formula, space group, method, result
Hf2SnGeO8, Cmm2, rSCAN, mean atomic volume 11.5 Å^3/atom
Co2PtPd, Pmmm, PBE, D(E) averaged from about 0.2 eV below to about 0.2 eV above EF 1.115 states/eV per atom; average vF 3.210 10⁵ m/s; degree of spin polarisation around EF -67.74 %; largest on-site spin moment 1.864 Bohr magnetons